Computed values

Within optPBE-vdW, substitutional As on the Te site (site 1 of 3) in MgCd$_{5}$Te$_{6}$ (P$\bar{4}$m2) (1 in 12) (remark: doubtful: it includes the strain energy of another functional's geometry) is found to have a substitution energy E$_{sub}$ of 1.50 eV.

Substitutional La on the Sr site in LiSrP (P$\bar{6}$m2) (1 in 8) was studied in PBEsol, where its substitution energy E$_{sub}$ equals -0.18 eV.

Within SOGGA, substitutional Li on the Au site (next to 10 Au and 2 Sn) in zeta′-Au$_{5}$Sn (1 in 20) (remark: doubtful: it includes the strain energy of another functional's geometry) is found to have a substitution energy E$_{sub}$ of -1.19 eV.

Ca substituting for K in Rb2KNbO4 (I-42m) (1 in 4) was studied in r2SCAN+rVV10, where its substitution energy E$_{sub}$ equals -0.01 eV.

Within PBEsol, substitutional Ge on the Al site (site 4 of 4) in InGa$_{3}$Al$_{4}$N$_{8}$ (P3m1) (1 in 12) is found to have a substitution energy E$_{sub}$ of 3.40 eV.

N substituting for S in Ba2Ca2SbBiS (I4mm) (1 in 5) was studied in r2SCAN (remark: doubtful), where its substitution energy E$_{sub}$ equals 2.35 eV.

Within BEEF-vdW, substitutional Se on the As site (site 3 of 3) in InGa$_{5}$PAs$_{5}$ (P2) (1 in 10) (remark: doubtful: it includes the strain energy of another functional's geometry) is found to have a substitution energy E$_{sub}$ of 0.07 eV.

Within PBEsol, substitutional Ag on the Cd site in Cu$_{2}$CdGeS$_{3}$Se (Cm) (1 in 4) is found to have a substitution energy E$_{sub}$ of 0.99 eV.

Substitutional N on the O site in Ba$_{2}$HfFeO$_{6}$ (Fm$\bar{3}$m) (1 in 18) was studied in r2SCAN (remark: doubtful: it includes the strain energy of another functional's geometry), where its substitution energy E$_{sub}$ equals 4.49 eV.

Substitutional Ga on the Al site in MnAlSi (P4/nmm) (1 in 8) was studied in PBEsol, where its substitution energy E$_{sub}$ equals 0.26 eV.

Substitutional Sr on the Ta site (site 1 of 2) in TaSe$_{3}$ (P2$_{1}$/m) (1 in 12) was studied in PET-OMat-S (machine-learned potential) (remark: doubtful: it includes the strain energy of another functional's geometry), where its substitution energy E$_{sub}$ equals 0.54 eV.

Within r2SCAN, Mg substituting for Si in BaSi2 (P6/mmm) (1 in 24) (remark: doubtful: the cells may differ in a second way, such as a distortion that only some of them made, so their differences needn't come from the stated change) is found to have a substitution energy E$_{sub}$ of -0.30 eV.

Substitutional Ca on the Mg site in MgAs$_{2}$ (I4$_{1}$22) (1 in 8) was studied in PBEsol, where its substitution energy E$_{sub}$ equals -0.67 eV.

Within HSE06, substitutional Ba on the Sr site (3-fold site) in Sr$_{2}$Ag (C2/m) (1 in 24) is found to have a substitution energy E$_{sub}$ of 0.08 eV.

Substitutional Se on the B site in AlB2-type MoB$_{2}$ (1 in 16) was studied in r2SCAN+SOC, where its substitution energy E$_{sub}$ equals 5.64 eV.

Within PET-OMat-S (machine-learned potential), substitutional C on the B site in MoB$_{3}$ (R$\bar{3}$m) (1 in 24) is found to have a substitution energy E$_{sub}$ of 1.06 eV.

Br substituting for Te (site 3 of 3) in La6GeTe5 (C2/m) (1 in 15) was studied in PBEsol, where its substitution energy E$_{sub}$ equals 0.21 eV.

Substitutional B on the Ga site in In$_{3}$GaAl$_{2}$N$_{6}$ (R3) (1 in 4) was studied in PBEsol, where its substitution energy E$_{sub}$ equals 1.40 eV.

Substitutional S on the O site (next to 1 Hf and 2 V) in V$_{4}$HfTiO$_{10}$ (Amm2) (1 in 30) was studied in HSE06, where its substitution energy E$_{sub}$ equals 3.92 eV.

Bi substituting for Te (site 2 of 7) in Ti2Mo2SeTe7 (P3m1) (1 in 21) was studied in PET-OMat-S (machine-learned potential) (remark: doubtful: it includes the strain energy of another functional's geometry), where its substitution energy E$_{sub}$ equals 1.16 eV.

Within WC, substitutional Mg on the Cu site in LaCuCdAs$_{2}$ (P3m1) (1 in 6) (remark: doubtful: it includes the strain energy of another functional's geometry) is found to have a substitution energy E$_{sub}$ of -0.85 eV.

Substitutional Pb on the Tl site (6-fold site) in Nb$_{2}$Tl$_{5}$S$_{4}$Br$_{9}$ (C2/m) (1 in 10) was studied in PBEsol, where its substitution energy E$_{sub}$ equals 1.02 eV.

Within PBEsol, substitutional vanadium on the Fe site in L12 Fe$_{3}$Pt (Pm$\bar{3}$m) (1 in 24) (remark: doubtful) is found to have a substitution energy E$_{sub}$ of -1.00 eV.

Substitutional Co on the Ni site in MoNiAl$_{10}$ (R$\bar{3}$) (1 in 4) was studied in PET-OMat-S (machine-learned potential), where its substitution energy E$_{sub}$ equals -0.09 eV.

S substituting for Sb (site 1 of 2) in Ga7As5Sb2 (Cm) (1 in 6) was studied in LDA (remark: doubtful: it includes the strain energy of another functional's geometry), where its substitution energy E$_{sub}$ equals -0.68 eV.

Within r2SCAN, substitutional Ge on the Sn site in BaAu$_{2}$AlSn (Cmme) (1 in 6) is found to have a substitution energy E$_{sub}$ of 0.45 eV.

Au substituting for Bi (3-fold site) in laitakarite (Bi4Se3) (R-3m) (1 in 16) was studied in HSE06+D3(BJ) (remark: doubtful: it includes the strain energy of another functional's geometry), where its substitution energy E$_{sub}$ equals 1.39 eV.

Substitutional Fe on the Al site in D0c Pt$_{3}$Al (1 in 8) was studied in PBEsol, where its substitution energy E$_{sub}$ equals 2.31 eV.

Within LDA, substitutional Sb on the Si site in FeSi$_{2}$ (P4/mmm) (1 in 36) (remark: doubtful: it includes the strain energy of another functional's geometry) is found to have a substitution energy E$_{sub}$ of 2.44 eV.

Substitutional Ga on the Ni site in L12 MnNi$_{3}$ (Pm$\bar{3}$m) (1 in 24) was studied in PBEsol, where its substitution energy E$_{sub}$ equals -0.92 eV.

Substitutional In on the Hg site in Cu$_{2}$HgSiS$_{4}$ (Pmn2$_{1}$) (1 in 4) was studied in r2SCAN, where its substitution energy E$_{sub}$ equals -0.03 eV.

Within r2SCAN, substitutional Mo on the P site in Cu$_{3}$PSe$_{4}$ (I$\bar{4}$2m) (1 in 5) is found to have a substitution energy E$_{sub}$ of -0.50 eV.